We ran DD-PBE0 on HSE06 geometries on Al-site Ir in aluminium nitride (AlN) (charge +1, spin 1/2, about C1 symmetry, nucleus: N with 3 Al at 1.87 to 1.92 Å and 1 Ir at 1.97 Å, 1.97 Å from the atom with the most spin) and found that its ¹⁴N isotropic hyperfine coupling constant is 9.86 MHz, its dipolar hyperfine coupling T of ¹⁴N (A∥ = A_iso + 2T) is 6.51 MHz and its site spin magnetisation (Voronoi-cell integration) is 0.116 electrons. We ran r²SCAN on HSE06 geometries on the H interstitial complexed with N-site O in c-boron nitride (charge +1, spin 1/2, about C3v symmetry, nucleus: N with 4 B at 1.51 to 1.57 Å, 2.05 Å from the atom with the most spin, mean of 3 alike) (remark: this charge is never the stable one; in a test radical the isotropic part was over 25% off the all-electron value) and found that its ¹⁴N isotropic hyperfine coupling constant is 3.98 MHz and its dipolar hyperfine coupling T of ¹⁴N (A∥ = A_iso + 2T) is 2.89 MHz.